Computed values

r²SCAN gives AlAuK2As2 [Ibam] a calculated band gap Eg of 1.6 eV.